Simulation summary

an O vacancy near the interface of Al2O3 on GaN(0001) (2.7 Å into the amorphous Al2O3 from interface 1, the Ga face, (0001), of GaN against Al2O3, total charge 0, reaction: the O vacancy + H2 → 2 H on its cations) was studied in r2SCAN (remark: one path at one site in one model; not checked against measurements), where its transition-state energy relative to the isolated neutral site and gas-phase H$_{2}$ equals 0.96 eV and its final-state energy relative to the isolated neutral site and gas-phase H$_{2}$ equals -0.79 eV.

Within HSE06, regular Ga–O bond near the interface between amorphous InGa$_{3}$Zn$_{2}$O$_{8}$ and amorphous HfO$_{2}$ on top of it (1.6 Å into the amorphous InGa3Zn2O8 from interface 2, total charge 0, reaction: among the atoms of Ga-O + H2, a step that breaks Ga-O, In-O, In-O, Hf-O, Hf-H and H-H and forms In-H, O-Hf and O-H) (remark: one path at one site in one model; a more direct path may be much lower; not checked against measurements) is found to have a transition-state energy relative to the isolated neutral site and gas-phase H$_{2}$ of 1.99 eV.

an O vacancy near the interface of amorphous SiO2 on amorphous InGaZnO4 (3.1 Å into the amorphous InGaZnO4 from interface 2, total charge 0, reaction: the O vacancy + H2 → 2 H on its cations) was studied in RPBE (remark: one path at one site in one model; an end point may not be fully relaxed; more than one step, with one saddle converged; not checked against measurements), where its transition-state energy relative to the isolated neutral site and gas-phase H$_{2}$ equals 1.71 eV.

Within RPBE, O vacancy in the vicinity of the a-In$_{3}$GaZn$_{2}$O$_{8}$/a-Al$_{2}$O$_{3}$ interface (2.6 Å into the amorphous In3GaZn2O8 from interface 1, total charge 0, reaction: the O vacancy + H2 → 2 H on its cations) (remark: one path at one site in one model; not checked against measurements) is found to have a transition-state energy relative to the isolated neutral site and gas-phase H$_{2}$ of 1.90 eV and a final-state energy relative to the isolated neutral site and gas-phase H$_{2}$ of 1.20 eV.

Within HISS, an O vacancy near the interface of monoclinic HfO2(001) on amorphous SiO2 (5.9 Å into the monoclinic HfO2 from interface 1, total charge 0, reaction: among the atoms of the O vacancy + H2, a step that breaks Hf-H, Hf-H and Hf-H and forms Hf-H and Hf-H) (remark: one path at one site in one model; a more direct path may be much lower; not checked against measurements) is found to have a transition-state energy relative to the isolated neutral site and gas-phase H$_{2}$ of -0.69 eV.

Within r2SCAN, regular Ga–O bond near the interface between amorphous InGaZnO$_{4}$ and amorphous HfO$_{2}$ on top of it (1.4 Å into the amorphous InGaZnO4 from interface 1, total charge 0, reaction: among the atoms of Ga-O + H2, a step that breaks Ga-H, Ga-H and O-H and forms Ga-H, Ga-H and O-H) (remark: one path at one site in one model; a more direct path may be much lower; not checked against measurements) is found to have a transition-state energy relative to the isolated neutral site and gas-phase H$_{2}$ of 1.88 eV.

Within HSE06, a vacant O site near the interface of orthorhombic-phase Hf$_{0.5}$Zr$_{0.5}$O$_{2}$(100) on amorphous SiO$_{2}$ (0.3 Å into the orthorhombic Hf0.5Zr0.5O2 from interface 1, total charge 0, reaction: the O vacancy + H2 → 2 H on its cations) (remark: one path at one site in one model; the bonds that change differ from those named; not checked against measurements) is found to have a transition-state energy relative to the isolated neutral site and gas-phase H$_{2}$ of 1.47 eV and a final-state energy relative to the isolated neutral site and gas-phase H$_{2}$ of -0.25 eV.

Within r2SCAN+rVV10, an O vacancy near the interface of SiO$_{2}$ on a Si$_{0.75}$Ge$_{0.25}$(001) layer strained to the Si lattice (0.9 Å into the Si0.75Ge0.25 from interface 1, total charge 0, reaction: Si-Si + H2 → Si-H + H-Si) (remark: one path at one site in one model; not checked against measurements) is found to have a transition-state energy relative to the isolated neutral site and gas-phase H$_{2}$ of 1.51 eV and a final-state energy relative to the isolated neutral site and gas-phase H$_{2}$ of -0.51 eV.

a regular Si-O bond near the interface of HfO2/SiO2 on Si0.75Ge0.25(001) strained to Si (0.5 Å into the amorphous SiO2 from interface 1, the upper (001) face of Si0.75Ge0.25 against SiO2, total charge 0, reaction: Si-O + H2 → Si-H + H-O) was studied in HISS (remark: one path at one site in one model; may include a change elsewhere in the stack; not checked against measurements), where its transition-state energy relative to the isolated neutral site and gas-phase H$_{2}$ equals 2.12 eV and its final-state energy relative to the isolated neutral site and gas-phase H$_{2}$ equals 0.90 eV.

Within r2SCAN+rVV10, a regular Si-O bond near the interface of HfO2/SiO2 on Si(001) (1.7 Å into the amorphous SiO2 from interface 1, the upper (001) face of Si against SiO2, total charge 0, reaction: among the atoms of Si-O + H2, a step that breaks Hf-H and H-H and forms O-H and Si-H) (remark: one path at one site in one model; a more direct path may be much lower; not checked against measurements) is found to have a transition-state energy relative to the isolated neutral site and gas-phase H$_{2}$ of 2.63 eV.

a regular Ga-O bond near the interface of amorphous Al2O3 on amorphous InGaZnO4 (2.3 Å into the amorphous InGaZnO4 from interface 1, total charge 0, reaction: among the atoms of Ga-O + H2, a step that breaks Ga-O, In-O, In-O, In-O, Zn-O, Zn-O, Zn-O, O-Al and H-H and forms In-O, In-O, Zn-O, Zn-H, Zn-O, O-H and O-Al) was studied in RPBE (remark: one path at one site in one model; a more direct path may be much lower; may include a change elsewhere in the stack; not checked against measurements), where its transition-state energy relative to the isolated neutral site and gas-phase H$_{2}$ equals 2.05 eV.